Si(001)–HfO2 interface, added N atom (bonded to 3 Si at 1.83 to 1.84 Å; 1.2 Å into the Si from the interface) at a Si dangling bond (backed by three Si) with N in place of the Si (charge 0; 1.2 Å into the Si from the interface) in a stack by HSE06 (remark: one small model of the interface) => ground-state IAO charge of N -0.99 e